{"compound": "Cd6Mg5HgS6Te6", "space_group": "No. 157", "method": "r2SCAN meta-GGA", "density ρ [g/cm3]": 4.609, "⟨dNN⟩ [Å]": 2.626, "cell length a [Å]": 7.552, "cell length c [Å]": 14.26, "average distance from Hg to its 4 nearest neighbors [Å]": 2.735, "average distance from Mg to its 4 nearest neighbors [Å]": 2.692}
{"compound": "B2 ScAg", "system": "Zr_Sc center, site fraction 1/16", "method": "r2SCAN meta-GGA", "cell length a [Å]": 3.421, "mean dopant–neighbour distance over the 8 closest atoms [Å]": 2.954, "volume change per atom [%]": 0.136}
{"compound": "PbCd2SeTe2", "space_group": "No. 8", "method": "r2SCAN meta-GGA", "ΔHf [eV atom⁻¹]": -0.54}
{"compound": "Pr2TiAlO6", "space_group": "No. 148", "method": "DFT-LDA", "remark": "doubtful: it includes the strain energy of another functional's geometry", "PrTiO3–PrAlO3 mixing energy (R-3c endmembers as reference) [meV/atom]": 5.030}
{"compound": "W3MoSi8(010) surface", "space_group": "No. 65", "system": "3.9 Å thick layer", "method": "PW91", "work function Φ [eV]": 4.55}
{"compound": "In3GaTe4", "space_group": "No. 121", "method": "PET-OMAD-S (machine-learned potential)", "ΔHf [eV atom⁻¹]": -0.26}
{"compound": "ZrTaCN(11-20) surface", "space_group": "No. 160", "system": "6.4 Å thick layer", "method": "PET-OMat-S (machine-learned potential)", "surface energy γ [J/m²]": 2.58}
{"compound": "Ti2PdZn", "space_group": "No. 123", "system": "Pd_Zn^{0} center, +2% biaxial strain in the (001) plane, 32-atom supercell", "method": "DFT (PBEsol)", "average outward breathing displacement of the defect's nearest neighbours [Å]": 0.010, "largest host-atom relaxation distance [Å]": 0.012}
{"compound": "CsKAgBiI6", "space_group": "No. 216", "method": "DFT (PBEsol)", "ΔHf [eV atom⁻¹]": -0.99}
{"compound": "omega-phase Ti(11-20) surface", "system": "11.3 Å thick layer", "method": "LDA (VWN)", "electronic DOS in a window of about ±0.2 eV centered on the Fermi energy [states/eV per atom]": 1.427}
{"compound": "Sr3Zn4Sb4", "space_group": "No. 12", "system": "Sb_Zn^{0} center, 33 atoms per supercell", "method": "DFT (PBE)", "electronic DOS in a window of about ±0.4 eV centered on the Fermi energy [states/eV per atom]": 0.326}
{"compound": "In2PAs(11-20) surface", "space_group": "No. 166", "system": "5.9 Å thick layer", "method": "DFT (PBEsol)", "work function Φ [eV]": 4.61}
{"compound": "cubic BAs(110) surface", "space_group": "No. 216", "system": "15.2 Å thick layer", "method": "r²SCAN+D3(BJ)", "CBM depth below vacuum [eV]": 4.75}
{"compound": "Cd2Zn3S3Se2", "space_group": "No. 160", "method": "HSE06 hybrid DFT", "theoretical bandgap energy [eV]": 2.40}
{"compound": "V3Co", "space_group": "No. 223", "system": "neutral vanadium-on-cobalt antisite, 32 atoms per supercell", "method": "DFT (PBEsol)", "average outward breathing displacement of the defect's nearest neighbours [Å]": 0.015, "largest host-atom relaxation distance [Å]": 0.018}
{"compound": "MgLa2TiO6", "space_group": "P21/c", "method": "DFT-LDA", "remark": "doubtful: it includes the strain energy of another functional's geometry", "ΔHf [eV atom⁻¹]": -3.56}
{"compound": "MgCd3Zn2O6", "space_group": "No. 156", "system": "Va_O^{0} center (site 3 of 6), pure-element reservoirs, 36-atom supercell", "method": "revPBE+D3(BJ)", "remark": "doubtful: it includes the strain energy of another functional's geometry", "formation energy E_f [eV]": 3.57}
{"compound": "Sn2CGe(11-20) surface", "space_group": "No. 160", "system": "7.7 Å thick layer", "method": "DFT-LDA", "CBM depth below vacuum [eV]": 4.31}
{"compound": "Te4TiGeO12", "space_group": "P-1", "method": "DFT (PBEsol)", "remark": "doubtful", "effective mass of electrons [m_0]": 2.20}
{"compound": "BaAu2PbO4(010) surface", "space_group": "No. 12", "system": "7.6 Å thick layer", "method": "PW91", "CBM depth below vacuum [eV]": 4.37}
{"compound": "HfWN2(11-20) surface", "space_group": "No. 187", "system": "8.8 Å thick layer", "method": "DFT (PBEsol)", "work function Φ [eV]": 4.27}
{"compound": "TiWN", "space_group": "No. 156", "method": "DFT (PBE)", "cell length a [Å]": 3.005, "cell length c [Å]": 4.703, "density ρ [g/cm3]": 11.10, "⟨dNN⟩ [Å]": 2.094, "shortest interatomic distance [Å]": 2.075}
{"compound": "MoB4(110) surface", "space_group": "No. 71", "system": "5.1 Å thick layer", "method": "DFT (PBE)", "work function Φ [eV]": 4.93}
{"compound": "Mg2MnB6", "space_group": "C2/m", "system": "(001) surface, 18.4 Å film", "method": "DFT (PBEsol)", "work function Φ [eV]": 3.71}
{"compound": "YBi3Se4", "space_group": "Pm-3m", "method": "DFT-LDA", "remark": "doubtful: it includes the strain energy of another functional's geometry", "BiSe–YSe mixing energy (Fm-3m endmembers as reference) [meV/atom]": 89.64}
{"compound": "KCdSb(100) surface", "space_group": "No. 129", "system": "4.8 Å thick layer", "method": "DFT (PBEsol)", "theoretical bandgap energy [eV]": 0.56}
{"compound": "HfTiO4", "space_group": "P21/m", "system": "(010) surface, 5.8 Å film", "method": "DFT (PBEsol)", "surface energy γ [J/m²]": 0.43}
{"compound": "CdZn4S5(11-20) surface", "space_group": "No. 160", "system": "7.7 Å thick layer", "method": "DFT (PBEsol)", "CBM depth below vacuum [eV]": 3.80}
{"compound": "PdTeSe(010) surface", "space_group": "No. 14", "system": "9.6 Å thick layer", "method": "r2SCAN meta-GGA", "remark": "doubtful: it includes the strain energy of another functional's geometry", "surface energy γ [J/m²]": 0.38}
{"compound": "4H-SiC(10-10) surface", "system": "hydrogen-terminated film, 8.0 Å thick", "method": "DFT (PBEsol)", "ionization energy [eV]": 5.01}
{"compound": "TiVP4O14", "space_group": "No. 1", "method": "DFT (PBE)", "average volume per atom [Å³/atom]": 13.4}
{"compound": "AuCuSn2", "space_group": "No. 187", "method": "DFT (PBE)", "lowest Γ-point phonon frequency excluding acoustic modes (imaginary reported as negative) [1/cm]": 45.01}